First-principles data

We ran r²SCAN on the chalcopyrite copper aluminum ditelluride (110) surface and found that its γ_surf is 0.4 J/m^2.

We ran r²SCAN on the Rh₃Cu (112) surface in I4/mmm and found that its work function is 5.1 eV.

We ran r2SCAN+rVV10 on the (100) surface of Au3TiTe4 in P-43m and found that its work function is 5.0 eV.

We ran HSE06 on Mg2CoH5 in P4/nmm and found that its theoretical direct gap Eg^dir is 2.59 eV.